Calculated properties

formula	space group	case	method	result
orthorhombic ZrTiSi4	F222	(110) surface plane, 6.4 Å thick	DFT-PBE	average distance from each atom to its closest neighbor 2.507 Å; slab thickness d between the centres of the outermost atoms 5.720 Å; shortest interatomic contact 2.439 Å
monoclinic In3AlGa2S3Se3	Cm	nanosheet, 2 monolayers	PBE+D3(BJ)	average distance from each atom to its closest neighbor 2.491 Å; height difference Δz between the highest and lowest atoms 13.01 Å; average layer-to-layer distance 7.890 Å